Simulation summary

compound, symmetry, measured, method, remark, magnetic moment per atom [Bohr magnetons per atom]
PtNa2As2, P2_1/c, -, r2SCAN meta-GGA, -, 0.0
Cr2MoVGe, R3m, -, r2SCAN meta-GGA, -, 0.0
Mg3Hf4Al6, P6/mmm, -, r2SCAN meta-GGA, -, 0.0
Al2NiTb, Cmcm, "saturation moment per atom = 1.75 μB (MgCuAl2 type, polycrystal, 2 K, in 90 kOe field, magnetization)", r2SCAN meta-GGA, 4f moments left out, 0.0